{"compound": "gaseous VCl4", "system": "name: vanadium tetrachloride", "method": "binary-encounter-Bethe (BEB) theory on Hartree-Fock orbitals with an ωB97M-V threshold", "remark": "not checked against measurements; its ionization threshold is unsure; Hartree-Fock's electronic state may differ from DFT's", "maximum of the total ionization cross section σ_ion(E) for electron collisions [Å²]": 15.5, "energy of the electron-impact ionisation cross-section maximum [eV]": 72}
{"compound": "gaseous Ta(NMe2)3", "system": "name: tris(dimethylamido)tantalum", "method": "binary-encounter-Bethe (BEB) theory on Hartree-Fock orbitals with an ωB97M-V threshold", "remark": "not checked against measurements; Hartree-Fock's electronic state may differ from DFT's", "maximum of the total ionization cross section σ_ion(E) for electron collisions [Å²]": 29.7, "energy of the electron-impact ionisation cross-section maximum [eV]": 71}
{"compound": "gaseous SnCl2(AsH3)", "system": "name: (arsine)dichlorotin", "method": "binary-encounter-Bethe (BEB) theory on Hartree-Fock orbitals with an ωB97M-V threshold", "remark": "not checked against measurements", "maximum of the total ionization cross section σ_ion(E) for electron collisions [Å²]": 15.4, "energy of the electron-impact ionisation cross-section maximum [eV]": 62}
{"compound": "gaseous HfCl3(OPh)", "system": "name: trichloro(phenoxo)hafnium", "method": "binary-encounter-Bethe (BEB) theory on Hartree-Fock orbitals with an ωB97M-V threshold", "remark": "not checked against measurements; Hartree-Fock's electronic state may differ from DFT's", "maximum of the total ionization cross section σ_ion(E) for electron collisions [Å²]": 25.1, "energy of the electron-impact ionisation cross-section maximum [eV]": 76}
{"compound": "gaseous In(NH3)", "system": "name: ammineindium", "method": "binary-encounter-Bethe (BEB) theory on Hartree-Fock orbitals with an ωB97M-V threshold", "remark": "not checked against measurements", "maximum of the total ionization cross section σ_ion(E) for electron collisions [Å²]": 8.97, "energy of the electron-impact ionisation cross-section maximum [eV]": 56}
{"compound": "gaseous SnCl3(NC4H8)", "system": "name: trichloro(pyrrolidino)tin", "method": "binary-encounter-Bethe (BEB) theory on Hartree-Fock orbitals with an ωB97M-V threshold", "remark": "not checked against measurements", "maximum of the total ionization cross section σ_ion(E) for electron collisions [Å²]": 23.4, "energy of the electron-impact ionisation cross-section maximum [eV]": 74}
{"compound": "gaseous PHCl2", "system": "name: dichlorophosphine", "method": "binary-encounter-Bethe (BEB) theory on Hartree-Fock orbitals with an ωB97M-V threshold", "remark": "not checked against measurements", "maximum of the total ionization cross section σ_ion(E) for electron collisions [Å²]": 9.75, "energy of the electron-impact ionisation cross-section maximum [eV]": 68}
{"compound": "gaseous ReS3", "system": "name: rhenium trisulfide", "method": "binary-encounter-Bethe (BEB) theory on Hartree-Fock orbitals with an ωB97M-V threshold", "remark": "not checked against measurements; its ionization threshold is unsure; Hartree-Fock's electronic state may differ from DFT's", "maximum of the total ionization cross section σ_ion(E) for electron collisions [Å²]": 14.4, "energy of the electron-impact ionisation cross-section maximum [eV]": 65}